Simulation summary

* (10-10) NaIrS2 surface (No. 164), thickness t = 15.7 Å: SCAN (remark: doubtful: it includes the strain energy of another functional's geometry) surface energy 0.93 J/m2